Computed values

[rev-vdW-DF2] bare (10-10) surface of GaN, ordered monolayer of the carboxylic acid C9H18O2 (R-COOH → RCOO* + H*, R = octyl, H* on a surface anion), 3.04 molecules per nm², 1 per cell (remark: this kind of calculation missed its lab check; such changes were mostly too negative): change in work function on coating (the step in the vacuum level, with no band bending) = -1.27 eV
[BEEF-vdW on rev-vdW-DF2 geometries] clean rutile SnO2(110), ordered monolayer of the thiol C11H24S (R-SH → RS* + H*, R = undecyl, H* on a surface anion), 2.33 molecules per nm², 1 per cell (remark: this kind of calculation missed its lab check; sensitive to the slab's thickness; such changes were mostly too negative): change in work function on coating (the step in the vacuum level, with no band bending) = -1.10 eV
[optB88-vdW on rev-vdW-DF2 geometries] clean Ag(111), ordered monolayer of the carboxylic acid C7H6O2 (R-COOH → RCOO* + ½ H2, R = phenyl), 3.97 molecules per nm², 2 per cell (remark: this kind of calculation missed its lab check; such changes were mostly too negative; noisy by about 0.05 eV): change in work function on coating = -0.56 eV
[optB88-vdW on rev-vdW-DF2 geometries] bare AlN(10-10), ordered monolayer of the thiol C2H6S (R-SH → RS* + H*, R = ethyl, H* on a surface anion), 3.24 molecules per nm², 1 per cell (remark: this kind of calculation missed its lab check; such changes were mostly too negative): change in work function on coating (the step in the vacuum level, with no band bending) = -0.88 eV